DFT results

1. wurtzite Al₀.₆₇Sc₀.₃₃N(0001) thin-film capacitor with its top and bottom Rh(111) electrodes shorted together, 8 cation planes thick, ordered alloy with zigzag chains of the rarer cation, fcc Rh strained to fit the film, abrupt single-domain model, polarized from bottom to top, with one N moved from the film's outermost layer into the electrode at the bottom interface, one per 83 Å², neutral cell, planes counted from the interface that the polarization points away from: r2SCAN+rVV10 (remark: not checked against measurements) local density of states at the Fermi energy in cation plane 7 0.011 per eV per cation, local density of states at the Fermi energy in cation plane 8 0.034 per eV per cation
2. Sb-site-doped InSb (F-43m) with 4.5×10²⁰ S atoms per cm³ (3.12% of that sublattice), regular array of uncharged dopant atoms, r2SCAN+rVV10-optimized cell of the undoped host, spin-orbit effects omitted: LAK on r2SCAN geometries (remark: the same calculation in HSE06 missed its lab check) theoretical energy gap change due to doping, between the band edges of host character -0.162 eV
3. a-Ta₂O₅ (4.7 OH/nm²), Cl atom (bonded to Ta of the surface) of reacted SiH2Cl2 (split into ClH2Si (on O) and Cl (on Ta)), surface coverage 0.79 nm⁻²: PBEsol ΔSCF on r2SCAN+rVV10 geometries (remark: its lab check passed, but had no case like this; one small patch, and a learned potential made the glass; the surface is metastable, as it has a lower form; other products may be lower) Cl 2p3/2 core-level binding energy (CLBE, from the surface's pre-adsorption vacuum level, aligned to one measured peak) 202.61 eV
4. solid Fe(C6H6NO2)3 (C6H6NO2 has SMILES CC(=O)C(C#N)=C(C)[O-]), molecular crystal, space group P21/c, 8 formula units per primitive cell: rev-vdW-DF2 average iron–oxygen bond length 2.013 angstrom, nearest N–H distance between neighboring molecules 2.41 angstrom, nearest C–H distance between neighboring molecules 2.67 angstrom, minimum intermolecular H–H distance 2.10 angstrom, nearest Fe–C distance between neighboring molecules 4.25 angstrom